Calculated properties

HSE12s+SOC run on orthorhombic CuP (Cmcm) (remark: doubtful) finished: density of states within about 0.2 eV of the Fermi energy = 0.286 states/eV per atom, ⟨vF⟩ = 8.867 10⁵ m/s
PET-MAD-S 1.6 (machine-learned potential) run on trigonal Cd3Mg3Se5Te (P3m1) finished: VRH shear modulus G = 16.20 GPa, VRH Young's modulus = 43.46 GPa, elastic modulus C11 = 68.67 GPa, elastic modulus C12 = 35.91 GPa, elastic modulus C13 = 31.64 GPa, elastic modulus C33 = 73.97 GPa